{"compound": "gas-phase conversion of Mo(OH)₂F₄ to Mo(OH)₃F₃ via protonolysis by H₂O with release of HF", "method": "r2SCAN-D4//ωB97X-D3(BJ)", "remark": "the same calculation in ωB97M-V missed its lab check on activation energies", "enthalpic barrier at 298 K from infinitely separated reactants along the singlet reaction path [kJ mol⁻¹]": 32.5}
{"compound": "gas-phase conversion of SnCl₂ to SnBrCl via protonolysis by HBr with release of HCl", "method": "CCSD(T)//ωB97X-D3(BJ)", "remark": "the same calculation in ωB97M-V missed its lab check on activation energies; the saddle lies below the separated products; its basis overbinds saddles with such heavy atoms, so the barrier is probably too low", "enthalpic barrier at 298 K from infinitely separated reactants along the singlet reaction path [kJ mol⁻¹]": -14.0}
{"compound": "the gas-phase protolysis AlH(CH3)2 + CH3CH(CH3)OH → AlH(CH3CH(CH3)O)(CH3) + CH4", "method": "CCSD(T)//ωB97X-D3(BJ)", "remark": "the same calculation in ωB97M-V missed its lab check on activation energies", "enthalpic barrier at 298 K from infinitely separated reactants along the singlet reaction path [kJ mol⁻¹]": -22.7}
{"compound": "gas-phase addition WO2Cl2 + SiH3N(CH3)2 → WO(N(CH3)2)(SiH3O)Cl2", "method": "PW6B95-D3(BJ)//ωB97X-D3(BJ)", "remark": "not checked against measurements", "enthalpic barrier at 298 K from infinitely separated reactants along the singlet reaction path [kJ mol⁻¹]": -19.6}
{"compound": "the gas-phase reaction MoO2(acac)2 + SiH3NHSiH3 → MoO2(N(SiH3)2)(acac) + Hacac", "system": "second reactant: a molecular model of an imide bridge; surface modeled: silicon nitride; Hacac: acetylacetone (enol), acac: acetylacetonate", "method": "PW6B95-D3(BJ)//ωB97X-D3(BJ) (ωB97X-V for some structures)", "remark": "not checked against measurements; the saddle lies below the separated products", "enthalpic barrier at 298 K from infinitely separated reactants along the singlet reaction path [kJ mol⁻¹]": 20.7}
{"compound": "metathesis reaction MoO(CH₃)Cl₃ + Al(CH₃)₃ → MoO(CH₃)₂Cl₂ + Al(CH₃)₂Cl in the gas phase", "method": "PW6B95-D3(BJ)//ωB97X-D3(BJ)", "remark": "not checked against measurements", "enthalpic barrier at 298 K from infinitely separated reactants along the singlet reaction path [kJ mol⁻¹]": -34.2}
{"compound": "gas-phase oxidative addition Mo(CH2CHCH2)Cp(CO) + CH4 → MoH(CH2CHCH2)(CH3)Cp(CO)", "method": "ωB97M-V//ωB97X-D3(BJ)", "remark": "this method missed its lab check on activation energies", "enthalpic barrier at 298 K from infinitely separated reactants along the singlet reaction path [kJ mol⁻¹]": 41.8}
{"compound": "gas-phase protonolysis MoOF₄ + (CH₃)₂NNH₂ → MoO(CH₃N(CH₃)NH)F₃ + HF", "method": "ωB97M-V//ωB97X-D3(BJ)", "remark": "this method missed its lab check on activation energies; the saddle lies below the separated products", "enthalpic barrier at 298 K from infinitely separated reactants along the singlet reaction path [kJ mol⁻¹]": -27.1}